DFT results

Within DFT (LDA), BiTaSe4 in P-6m2, No. 187 is found to have an average DOS within approximately ±0.2 eV of the Fermi level of 0.758 states/eV per atom.

TaNbRu6 in P4/mmm, No. 123 (+1.5% biaxial strain parallel to (100)) was studied in WC, where its average DOS within approximately ±0.2 eV of the Fermi level equals 1.163 states/eV per atom.

Within DFT (LDA), Zr3InN4 in Pm-3m, No. 221 is found to have an average DOS within approximately ±0.2 eV of the Fermi level of 0.301 states/eV per atom.

Within DFT (PBEsol), Fe2CoNi in Pmmm, No. 47 is found to have an average DOS within approximately ±0.2 eV of the Fermi level of 1.067 states/eV per atom, an average Fermi velocity of 2.807 10⁵ m/s, a degree of spin polarisation around E_F of -42.69 % and a largest local magnetic moment (spin contribution) of 2.509 μ_B.

V2O5 in I4/mmm, No. 139 (external pressure of 2.5 GPa) was studied in DFT (PBE), where its average DOS within approximately ±0.2 eV of the Fermi level equals 0.301 states/eV per atom.

VZrCN in R3m, No. 160 was studied in DFT (LDA), where its average DOS within approximately ±0.2 eV of the Fermi level equals 0.462 states/eV per atom and its average Fermi velocity equals 3.898 10⁵ m/s.

AgCu2Pb in F-43m, No. 216 was studied in DFT (r2SCAN), where its average DOS within approximately ±0.2 eV of the Fermi level equals 0.230 states/eV per atom and its average Fermi velocity equals 11.10 10⁵ m/s.

Within DFT (PBE), W2Si3C5 in R3m (+2% uniaxial strain along [0001]) is found to have an average DOS within approximately ±0.2 eV of the Fermi level of 0.270 states/eV per atom.